- S on As's site with added H near the interface of Al2O3 on As-terminated In0.5Ga0.5As(001), 4.0 Å into the In0.5Ga0.5As from interface 1, the upper As-terminated (001) face of In0.5Ga0.5As against Al2O3: HSE06 (remark: one site in one model; not checked against measurements) passivation reaction energy (negative if exothermic) exchanging atoms with H2 molecules (Fermi level at mid-gap of In0.5Ga0.5As) 0.56 eV